{"formula": "amorphous In-Ga-Zn oxide (In:Ga:Zn = 10:1:1)", "case": "O atom (bonded to 3 In at 2.01 to 2.11 Å), defect-free, quenched sample 7", "xc": "LAK on r2SCAN geometries", "remark": "such values missed their lab check; a learned potential made the glass", "¹⁷O quadrupole coupling constant (C_Q) [MHz]": -1.83}
{"formula": "amorphous InGaZnO₄ surface with 6.9 OH groups per nm²", "case": "band of the rock of CH3 bonded to Ga (mixed with the Ga-O stretch of OH bonded to Ga; the lower in wavenumber of 2 such; 2 modes per cell) at the reacting site before the step O-GaMe2* + H2O → O-GaMe(OH)* + CH4 (earlier: GaMe3 binds at O-H and loses Me as CH4), 1.2 nm² cell", "xc": "rev-vdW-DF2", "remark": "not checked against measurements; one small patch, and a learned potential made the glass", "I_IR per cell (E ⊥ surface) [km/mol]": 1.7}
{"formula": "amorphous oxide with a metal composition of In:Ga:Zn = 1:3:2", "case": "O atom (bonded to 2 Ga and 2 Zn; 3.34 Å from the defect) at an O vacancy with one H 3.8 Å away (charge -1; as H on metal; the missing O was bonded to 3 Ga; the metals nearest to the vacant site are Ga at 1.4 Å, In at 2.1 Å, Zn at 2.4 Å, Ga at 3.3 Å and Ga at 3.4 Å)", "xc": "DFT-r2SCAN", "remark": "not checked against measurements; a learned potential made the glass; metals trap two of the electrons, and in HSE06 such forms are almost never as stable as charge +1; without the cell's charged background, about 0.2 eV higher per unit of positive charge; with the core hole its sign may differ", "initial-state O 1s binding energy relative to the average for oxygen in the defect-free film [eV]": -0.42, "initial-state oxygen 1s core-electron binding energy minus that of the same atom without the defect [eV]": -0.09}
{"formula": "bare β-Si₃N₄ (0001) surface", "case": "Si atom (bonded to H and 3 Cl, and to N of the surface) of intact adsorbed SiHCl3, coverage 0.67 per nm²", "xc": "r2SCAN on r2SCAN+rVV10 geometries", "remark": "the surface is metastable, as it has a lower form; at best metastable, as a reacted form is lower", "Bader effective charge of silicon in the ground state [e]": 2.78}
{"formula": "amorphous oxide with a metal composition of In:Ga:Zn = 3:2:1", "case": "O atom (neighbours Ga at 2.00 Å (which has 5 O), In at 2.06 Å (6 O), In at 2.11 Å (6 O), In at 2.20 Å (6 O)), defect-free, quenched sample 2, 1 eV broadening, energy scale calibrated to ZnO's measured peak", "xc": "r2SCAN with half a core hole", "remark": "such values missed their lab check; a learned potential made the glass", "onset energy of the oxygen K-edge NEXAFS spectrum at the 0.25 Mb level [eV]": 532.16, "E_centroid (O K-edge XAS, 528–548 eV) [eV]": 538.93, "energy of the 1st of 2 peaks in the oxygen K-edge X-ray absorption spectrum [eV]": 533.6, "photon energy of O K-edge absorption peak 2 of 2 [eV]": 538.9}
{"formula": "α-cristobalite SiO2(101) with 4.9 single silanols per nm²", "case": "band of the O-H stretch of OH bonded to Hf and Si (one mode per cell) at the reacting site after the step O-H* + Hf(OEt)4 → O-Hf(OEt)3* + EtOH, 1.6 nm² cell", "xc": "DFT-PBEsol", "remark": "not checked against measurements; the product may have lower forms; rough, from few k-points", "integrated IR absorption intensity per cell, summed over both in-plane polarisations [km/mol]": 180}
{"formula": "reaction Ru(cymene)(chd)* → Ru(chd)* + cymene* on Ru(0001) precovered with 5.0 O per nm²", "case": "1.59 nm² cell, chd: 1,3-cyclohexadiene, cymene: p-cymene", "xc": "harmonic transition-state theory on rev-vdW-DF2", "remark": "this method missed its lab check on clean surfaces' barriers; any barrier to entering the layer is left out; DFT didn't follow the whole path; may be too fast, as any rise to the separated fragments isn't counted", "log10 of the reactive sticking probability at 300 °C, assuming no blocking by the layer": -1.8}
{"formula": "the reaction Ni(iPr-amd)2* → Ni(CH3CH(CH2)NC(CH3)NCH(CH3)CH3)(iPr-amd)* + H* on Al/Ni-terminated NiAl(110) precovered with 0.6 iPr-amd per nm²", "case": "1.64 nm² cell, iPr-amd: N,N'-diisopropylacetamidinate", "xc": "optB88-vdW//rev-vdW-DF2", "remark": "the same calculation in rev-vdW-DF2 missed its lab check on clean surfaces' barriers; the layer rearranges into a higher form than its reference, and a lower one may exist", "E_a from the adsorbed reactant [eV]": 1.12}
{"formula": "O-site vacancy at the (100)-plane 180° domain wall in Pca2₁ orthorhombic HfO₂", "case": "with the tetragonal pattern kept and the polar layers in register, charge +1, defect at (0.25, 0.75, 0.25) of the non-polar parent's cell, 3-fold O site, one defect per 51 Å² of wall, wall moving with oxygen staying in its cation tetrahedron", "xc": "PBEsol on r2SCAN+rVV10 geometries", "remark": "not checked against measurements; the wall slides freely from some places; the fixed cell favours places midway through a step; depends on the cell's width; uncorrected for its images' field, which can attract the wall", "ΔE‡ of the domain-wall step through the defect, easier direction [eV]": 0.087, "migration barrier for the domain-wall step through the defect, harder direction [eV]": 0.094, "ΔE_barrier for the DW to pass the defect, overall, easier direction [eV]": 0.515, "overall energy barrier for the domain wall to pass the defect, harder direction [eV]": 0.519}
{"formula": "bilayer of GaSe-type GaInS2 (S-Ga-In-S from the bottom) in AbbA AccA stacking", "case": "sites lettered from the bottom, anions in capitals", "xc": "HSE06-D3(BJ) on r2SCAN+rVV10 geometries", "remark": "not checked against measurements; sensitive to the layer spacing, which this method didn't relax", "E_rel vs. AbbA BaaB stacking [meV per unit cell]": 100.42}
{"formula": "reaction Rh(C2H4)2(acac)* + O* → Rh(CH3C(O)CHC(CH2)O)(C2H4)2* + OH* on Rh(111) precovered with 7.6 O per nm²", "case": "1.57 nm² cell, acac: acetylacetonate", "xc": "harmonic transition-state theory on r2SCAN+rVV10//rev-vdW-DF2", "remark": "the same calculation in rev-vdW-DF2 missed its lab check on clean surfaces' barriers; the layer has a lower arrangement that the search missed; the layer rearranges into a higher form than its reference, and a lower one may exist; the search may have missed a lower arrangement of the layer; the slab's lower magnetic state isn't used; may be too fast, as any rise to the separated fragments isn't counted", "lg(k_f/s⁻¹) at 200 °C, site-normalised, unit coverages": 3.9, "lg(k_f/s⁻¹) at 300 °C, site-normalised, unit coverages": 5.2, "lg(k_f/s⁻¹) at 400 °C, site-normalised, unit coverages": 6.1}
{"formula": "Ga₂O₃ (amorphous)", "case": "O atom (bonded to 3 Ga; 3.41 Å from the defect) at an O vacancy holding one H (charge -1; as H on metal; the missing O was bonded to 3 Ga; nearest metals Ga at 1.4 Å, Ga at 1.5 Å, Ga at 2.6 Å, Ga at 2.8 Å and Ga at 3.4 Å)", "xc": "DFT-r2SCAN", "remark": "such values missed their lab check; a learned potential made the glass; the structure isn't a minimum in HSE06; metals trap two of the electrons", "¹⁷O quadrupole coupling constant (C_Q) [MHz]": 6.10, "quadrupolar asymmetry": 0.55}
{"formula": "titanium disilicide (TiSi₂)", "sg": "Cmcm", "case": "Cl bound to the Ti vacancy", "xc": "RPBE on rescaled r2SCAN geometries", "remark": "not checked against measurements", "log10 of the vacancy concentration per host atom required to trap 50% of the Cl at 100 °C": -38.9, "log10 of the vacancy concentration per host atom required to trap 50% of the Cl at 400 °C": -22.0, "log10 of the vacancy concentration per host atom required to trap 50% of the Cl at 800 °C": -14.2}
{"formula": "(V_N + H) near the interface of GaN(0001) with overlying Al₂O₃", "case": "1.5 Å into the GaN from interface 1, the Ga face, (0001), of GaN against Al2O3", "xc": "DFT-r2SCAN", "remark": "one site in one model; includes a wider rearrangement of the stack; its depth differs with its charge; not checked against measurements", "dissociation energy for release of a free H atom, defect charge q = 0 in both initial and final states [eV]": 2.59, "dissociation energy for release of a free H atom, defect charge q = -1 in both initial and final states [eV]": 1.89, "dissociation energy for release of a free H atom, defect charge q = -2 in both initial and final states [eV]": 2.47}
{"formula": "monoclinic zirconia", "sg": "P2₁/c", "case": "complex of substitutional magnesium on the zirconium site and substitutional germanium on the zirconium site, charge -1, spin 1/2, about C1 symmetry, nucleus: Ge with 6 O at 1.85 to 2.04 Å, part of the defect, 1.85 Å from the atom with the most spin", "xc": "DFT-HSE06", "remark": "this charge is never the stable one; the isotropic part lacks core polarization", "a_iso(⁷³Ge) [MHz]": 8.84, "⁷³Ge axial hyperfine parameter b (defined by A∥ = a + 2b) [MHz]": 0.24}
{"formula": "intermediate along the protonolysis pathway PtF₅I(g) + HI(g) → PtF₄I₂(g) + HF(g)", "case": "triplet, whose only reacting bonds are the old Pt-F and the new H-F", "xc": "ωB97M-V//ωB97X-D3(BJ)", "remark": "not checked against measurements; strong spin-orbit coupling is left out", "ΔH(298 K) relative to separated reactants [kJ mol⁻¹]": -213.3}
{"formula": "thermal ALD of Cu on Cu(111) from Cu(hfac)(cod), then N2H4", "case": "doses: 10 Pa for 2 s then 100 Pa for 10 s, with 5 s purges, cod: 1,5-cyclooctadiene, hfac: hexafluoroacetylacetonate", "xc": "a mean-field microkinetic model on r2SCAN+rVV10//rev-vdW-DF2 (worse than guessing on published processes)", "remark": "this model missed its lab check; the precursor already loosens a ligand as it lands; the model has no sink for the precursor's carbon, so any that stays limits growth; unlimited, CVD-like growth from an endless supply of gas, with solid C favoured", "net Cu growth per cycle at 100 °C [atoms/nm²]": 1.9}
{"formula": "4H-SiC", "sg": "P63mc", "case": "Ga on Si's site next to a vacancy of C, 4H polytype, charge 0, spin 1/2, on the hexagonal site of Si and the quasi-cubic site of C, about Cs symmetry, nucleus: Si with 3 C at 1.87 to 1.89 Å, with the most spin", "xc": "r2SCAN on HSE06 geometries", "Voronoi spin population of the atom [electrons]": 0.385}
{"formula": "HfZrO4", "sg": "Pc", "case": "F on O's site next to Ga on Hf's site, polar orthorhombic phase, Hf and Zr in alternate (001) planes, charge -1, spin 1/2, on the O site with 2 Hf and 1 Zr at a mean 2.11 Å, about C1 symmetry, nucleus: O with 1 Ga at 1.98 Å, 2 Zr at 2.15 to 2.21 Å and 1 Hf at 2.21 Å, 1.98 Å from the atom with the most spin", "xc": "DFT-HSE06", "remark": "this charge is never the stable one", "oxygen-17 hyperfine interaction tensor eigenvalue closest to zero [MHz]": -70.3, "¹⁷O HFC principal value A_ii (second largest in magnitude) [MHz]": -70.5, "largest-magnitude principal value of the ¹⁷O hyperfine tensor [MHz]": -92.8, "core-polarization contribution to the ¹⁷O isotropic hyperfine coupling constant [MHz]": 4.91}
{"formula": "aqueous cleavage of the Ge-Ge bond of Ge(OGeH3)2(GeH3)-GeH3 (a cluster model of germanium under its native oxide) by water", "case": "3 further explicit waters, in pure water, associative path", "xc": "ωB97M-V/SMD//B3LYP-D4", "remark": "this method missed its lab check; ωB97M-V's barriers for Ge and SiGe are far above those from measured etch rates", "ΔG‡ at 25 °C (maximum rise in G from the reactants or any prior minimum) [kJ mol⁻¹]": 138.5, "per-bond log10 TST rate (rate in s⁻¹) in water alone at T = 25 °C": -11.5}
{"formula": "bare CoSi2(111), ending in a Si-Co-Si trilayer", "case": "ordered monolayer of the phosphonic acid C12H27O3P (R-PO(OH)2 → RPO3H* + ½ H2, R = dodecyl), 3.28 molecules per nm², 2 per cell", "xc": "rev-vdW-DF2", "remark": "this kind of calculation missed its lab check; such tilts were far too large", "average tail tilt angle from the surface normal [degrees]": 53.5}
{"formula": "a-InGaO (In:Ga = 1:1)", "case": "In atom (with a share of the trapped electrons; neighbours O at 2.11, 2.15, 2.15, 2.26 and 2.47 Å; nearest metal Ga at 3.06 Å; 2.13 Å from the defect) at an O vacancy (charge 0; the missing O was bonded to 3 In and 1 Ga; nearest metals Ga at 1.6 Å, In at 2.1 Å, In at 2.3 Å, In at 2.6 Å and In at 3.2 Å)", "xc": "DFT-r2SCAN", "remark": "a learned potential made the glass", "excess s-electron population in the atomic sphere over that of the same atom in the absence of the defect": 0.05}
{"formula": "a shorted capacitor of polar (Pca21) ZrO2 (001) between W(110) electrodes", "case": "8 cation planes thick, bcc W strained to fit the film, abrupt single-domain model, polarization counted from cubic fluorite, with 1/2 O added for each outermost cation at its top interface, polarized away from the top interface", "xc": "r2SCAN+rVV10", "remark": "the same calculation in HSE06 missed its lab check", "Schottky barrier for electrons Φ_Bn (P away from the contact) [eV]": 1.52, "E_C − E_F at the interface that the polarisation points towards [eV]": 1.92, "hole barrier Φ_h at the interface with negative bound polarization charge [eV]": 2.89, "hole injection barrier at the electrode to which the polarization points [eV]": 2.49}
{"formula": "Ag adatom on α-Al₂O₃(0001)–OH with 15.3 bridging OH/nm², single-adatom limit", "xc": "rev-vdW-DF2", "remark": "the same calculation in r2SCAN+rVV10 missed its lab check on metal adatoms", "ΔE_ads from the free atom (negative = exothermic) [eV]": -0.472, "adsorption energy from the free atom, in one structure with a surface group's bond to H opened [eV]": 0.698}